[DFT-r2SCAN] Hf6Ga2C (P4/mmm), on the lattice of Ti6Ga2C: mean distance to the nearest neighbour = 2.416 Å, mean distance from the Hf site to its first shell of neighbours = 2.700 Å